formula; symmetry; functional; result
Ti2CoIr2CuIn2; P-4m2; r²SCAN; density of states at the Fermi energy 0.55 per eV per atom
NaLi2UCl6; R3; r²SCAN+U; "Bader volume averaged over Na sites 9.5 Å³; Bader volume averaged over Li sites 3.8 Å³; Bader volume averaged over U sites 22.3 Å³; Bader volume averaged over Cl sites 33.1 Å³"